DFT results

r2SCAN gives TaTeO₅ (space group P1, No. 1) an electron DOS effective mass of 1.8 m₀, a NC (300 K) of 6.1e+19 per cm³, a gap to the next-higher conduction band of 0.93 eV, an effective mass (holes) of 2.3 m₀, a mdh* of 4.8 m₀ and an effective valence band density of states (300 K) of 2.7e+20 per cm³. r2SCAN+rVV10 predicts that Rb2AsH (space group Cmcm) has an electron DOS effective mass of 0.30 m₀, a NC (300 K) of 4.2e+18 per cm³, a gap to the next-higher conduction band of 0.70 eV, an effective mass (holes) of 2.9 m₀, a mdh* of 5.8 m₀ and an effective valence band density of states (300 K) of 3.5e+20 per cm³.